According to ωB97X-D3(BJ), the gas-phase reaction Si(OCH3)3(CH2CH2CH3) + cyclo[NHSiH2NHSiH2] → Si(OCH3)2(CH2CH2CH3)(NHSiH2NHSiH2OCH3) (second reactant: a molecular model of a silazane ring of two Si; surface modeled: silicon nitride) (remark: a structure keeps a stray imaginary mode) has a transition-state entropy at 298 K and 1 bar (relative to the separated reactants, singlet path, step 1 of 2) of -212.9 J/(mol K) and a zero-point contribution to the transition-state enthalpy (relative to the separated reactants, singlet path, step 1 of 2) of 10.4 kJ/mol.